(11$\bar{2}$0)-oriented trigonal ZnNbF$_{6}$ surface (P312, trigonal), 12.5 Å thick
functional: HSEsol
E$_{vac}$ − E$_{F}$: 5.30 eV

MgZrPdZn (F-43m), (110) surface, 9.2 Å film
functional: r²SCAN
surface energy γ: 1.51 J m-2

tetragonal Ca$_{2}$Ni$_{3}$CuGa$_{4}$ (P$\bar{4}$m2, tetragonal), neutral nickel antisite on the gallium site (site 3 of 3), 30-atom simulation cell
functional: GGA-PBEsol
DOS within ~0.4 eV of E$_{F}$: 0.562 states/eV per atom

monoclinic Hf$_{2}$TaTe$_{6}$ (C2/m, monoclinic), two-dimensional crystal, 1L
functional: DFT-LDA
E$_{vac}$ − E$_{F}$: 4.72 eV